{"formula": "tetragonal Hf₄Fe", "sg": "I4/m, #87", "xc": "r2SCAN", "magnetic moment [Bohr magnetons per atom]": 0.1}
{"formula": "monoclinic RuCo₂Ni₃Al₆", "sg": "P2/m, #10", "xc": "MS-PBEl", "magnetic moment [Bohr magnetons per atom]": 0.1}
{"formula": "orthorhombic Fe₆Co₃Ni₃Pt₂", "sg": "Amm2, #38", "xc": "PBEsol", "magnetic moment [Bohr magnetons per atom]": 1.7}
{"formula": "Fe6SiGe2", "sg": "P-62m", "case": "(10-10) surface, 11.2 Å film", "xc": "r2SCAN", "magnetic moment [Bohr magnetons per atom]": 1.6}
{"formula": "orthorhombic Li₂RuSnO₆", "sg": "Pnn2, #34", "case": "(100) slab, 9.8 Å film", "xc": "vdW-DF", "remark": "doubtful: the smearing may have much effect on the result", "magnetic moment [Bohr magnetons per atom]": 0.2}
{"formula": "Ta₂Fe₃Co", "case": "(10-10)-oriented film, about 12 Å thick (on the ordered crystal's own axes), with Ru for the outermost Fe", "xc": "vdW-DF2", "magnetic moment [Bohr magnetons per atom]": 0.4}
{"formula": "Hf2Se", "case": "(0001) film, about 12 Å thick, with Ti for the outermost Hf", "xc": "r2SCAN", "magnetic moment [Bohr magnetons per atom]": 0.4}
{"formula": "monoclinic LiMnF₄", "sg": "P2₁/c, #14", "case": "(010) slab, 11.6 Å film", "xc": "r2SCAN", "magnetic moment [Bohr magnetons per atom]": 0.7}
{"formula": "NiAlS2", "sg": "I-42d", "xc": "mBEEF", "magnetic moment [Bohr magnetons per atom]": 0.2}
{"formula": "Pt4NiAg", "sg": "P4/mmm", "case": "(110) surface, 7.8 Å film", "xc": "BEEF-vdW", "magnetic moment [Bohr magnetons per atom]": 0.2}
{"formula": "hexagonal TiBiSe₂", "sg": "P-6m2, #187", "xc": "PBEsol", "magnetic moment [Bohr magnetons per atom]": 0.1}
{"formula": "monoclinic Ta₂Cr₂MoFe", "sg": "C2/m, #12", "xc": "r2SCAN", "magnetic moment [Bohr magnetons per atom]": 0.6}